{"compound": "amorphous InGaZnO4 (cooled at 3 K/ps)", "system": "O atom (bonded to 2 In and 1 Ga; 2.43 Å from the defect) at an O vacancy (charge +2; the missing O was bonded to 2 In and 1 Zn; nearest metals In at 2.2 Å, Zn at 2.5 Å, Ga at 2.9 Å, In at 3.4 Å and Zn at 3.5 Å)", "method": "r²SCAN", "remark": "not checked against measurements; a learned potential made the glass; without the cell's charged background, about 0.2 eV higher per unit of positive charge; with the core hole its sign may differ", "O 1s binding energy shift without final-state effects, relative to the O average in the defect-free film [eV]": 0.26, "initial-state oxygen 1s core-electron binding energy minus that of the same atom without the defect [eV]": 0.38}
{"compound": "a-In-Ga-O (cation ratio In:Ga = 2:1)", "system": "O atom (of a hydroxyl; neighbours Ga at 1.91 Å (which has 5 O), In at 2.32 Å (6 O); H at 0.973 Å; 0.97 Å from the defect) at interstitial H (charge +1; as a hydroxyl; nearest metals Ga at 2.4 Å, In at 2.7 Å, Ga at 2.8 Å, Ga at 3.0 Å and In at 3.2 Å)", "method": "r²SCAN", "remark": "not checked against measurements; a learned potential made the glass; without the cell's charged background, about 0.2 eV higher per unit of positive charge; with the core hole its sign may differ", "O 1s binding energy shift without final-state effects, relative to the O average in the defect-free film [eV]": 0.40, "initial-state oxygen 1s core-electron binding energy minus that of the same atom without the defect [eV]": 0.69}
{"compound": "amorphous In-Ga-Zn oxide (In:Ga:Zn = 5:1:6)", "system": "O atom (bonded to 1 In and 3 Zn; 2.90 Å from the defect) at an O vacancy (charge +2; the missing O was bonded to 2 In and 2 Zn; nearest metals Zn at 2.3 Å, In at 2.4 Å, Zn at 2.5 Å, In at 2.6 Å and Zn at 3.0 Å)", "method": "r²SCAN", "remark": "not checked against measurements; a learned potential made the glass; without the cell's charged background, about 0.2 eV higher per unit of positive charge; with the core hole its sign may differ", "O 1s binding energy shift without final-state effects, relative to the O average in the defect-free film [eV]": 0.69, "initial-state oxygen 1s core-electron binding energy minus that of the same atom without the defect [eV]": 0.20}
{"compound": "amorphous In-Ga-Zn oxide (In:Ga:Zn = 1:3:2)", "system": "O atom (bonded to 1 In, 1 Ga and 2 Zn; 3.64 Å from the defect) at interstitial H (charge -1; as H on metal; nearest metals Zn at 1.6 Å, Ga at 1.8 Å, Zn at 2.8 Å, Zn at 2.9 Å and Ga at 2.9 Å)", "method": "r²SCAN", "remark": "not checked against measurements; a learned potential made the glass; usually not the lowest form at this charge; without the cell's charged background, about 0.2 eV higher per unit of positive charge; with the core hole its sign may differ", "O 1s binding energy shift without final-state effects, relative to the O average in the defect-free film [eV]": 0.02, "initial-state oxygen 1s core-electron binding energy minus that of the same atom without the defect [eV]": 0.16}